crystal & symmetry & method & result \\
\hline
Mn$_2$(CO$_3$)$_3$ (manganic carbonate) & P$\bar{1}$ & r²SCAN+U & electron density of states mass 4.2 m_e; effective density of conduction states at 300 K 2.1e+20 per cm³; distance to the next conduction band of its spin 0.11 eV; hole mass 6.0 m_e; hole density of states mass 6.2 m_e; effective density of valence states at 300 K 3.9e+20 per cm³ \\
RbTlSe$_5$ (rubidium thallium selenide) & Cm & r²SCAN+rVV10 & electron density of states mass 0.66 m_e; effective density of conduction states at 300 K 1.3e+19 per cm³; distance to the next conduction band 0.86 eV; hole mass 0.57 m_e; hole density of states mass 0.66 m_e; effective density of valence states at 300 K 1.3e+19 per cm³ \\